Calculated properties

tungsten digermanide/aluminum nitride (000-1) stack / r2SCAN / interface energy 2.33 J/m²